First-principles data

Formula  Symmetry  Method  Formation energy from the elements [eV/atom]  experimental value
ordered ZnGe0.5Si0.5As2  I-4, No. 82  r²SCAN+rVV10  -0.24  -
Nb2Zr3Ge3B  Cmcm, No. 63  r²SCAN  -0.76  -
PbCl6  P4/mmm, No. 123  r²SCAN+rVV10  -0.62  -
Al2Zr3C4  R-3m, No. 166  r²SCAN+rVV10  -0.72  -
Th2HgN2Se2  P4_2/nmc, No. 137  HSE06  -1.56  -
Ti17O24S10  C2  r²SCAN  -2.76  -
AsNS2F6  C2/m, No. 12  optB86b-vdW  -1.48  AsNS2F6 (phase not stated): formation enthalpy -1413.8 kJ/mol (298 K, fluorine reaction calorimetry)
Mg3Ca2Li  P6_3/mmc, No. 194  r²SCAN  -0.10  -